{"formula": "a shorted capacitor of polar (Pca21) Hf0.5Zr0.5O2 (001) between Nb-ended NbN(111) electrodes", "case": "8 cation planes thick, ordered alloy, rock-salt NbN strained to fit the film, abrupt single-domain model, polarization counted from cubic fluorite, polarized from bottom to top, with one O moved from the film's outermost layer into the electrode at the bottom interface, one per 79 Å², neutral cell", "xc": "r2SCAN+rVV10", "remark": "not checked against measurements; an electrode reconstructed; the defect may be spread over several sites", "relaxed distance from the displaced O to its nearest N neighbor [Å]": 2.80}